First-principles data

Q: What does r2SCAN meta-GGA give for an O atom (bonded to 3 In; 3.34 Å from the defect) at an O vacancy (charge 0; the missing O was bonded to 3 In and 1 Ga; nearest metals In at 1.5 Å, In at 2.1 Å, In at 2.4 Å, Ga at 2.8 Å and In at 3.7 Å) in non-crystalline InGaZnO₄ formed by cooling at 270 kelvin per picosecond (remark: not checked against measurements; a learned potential made the glass; with the core hole its sign may differ)?
A: The initial-state O 1s binding energy relative to the average for oxygen in the defect-free film is -0.28 eV and the change in the atom's initial-state O 1s binding energy on introducing the defect is -0.01 eV.